Computed values

N on O's site in amorphous In-Ga-Zn oxide (In:Ga:Zn = 4:1:1), at an O site originally bonded to In at 2.05 Å, In at 2.18 Å, In at 2.26 Å, In at 2.46 Å by HSE06 (remark: a learned potential made the glass; not checked against measurements, and a related check on crystals missed; one site in one model) → energy of the oxygen vacancy filling reaction with half a molecule of N2 (defect charge +2 unfilled and -1 filled, Fermi level at the conduction band minimum, negative if favoured) 2.58 eV